Computed values

HfZr3Ti2N6 (#38), -3% biaxial strain parallel to (001) / PBE (remark: doubtful) / density of states within about 0.4 eV of the Fermi energy 0.346 states/eV per atom
CoNiSi2 (#26), at a pressure of 3 GPa / PBE / lattice constant a 3.097 Å / b-axis lattice constant 5.806 Å / c-axis lattice parameter 5.232 Å / ρ_calc 6.135 g cm⁻³ / average nearest-neighbor distance 2.269 Å / shortest bond length from Ni to its first coordination sphere 2.292 Å